compound, symmetry, system, method, cell volume per atom [Å^3/atom]
YLuAl2O6, R3, -, PBE, 10.4
WMoN, "I41md, No. 109", uniaxially strained by -1% along [110], PET-MAD-S 1.6 (machine-learned potential), 12.0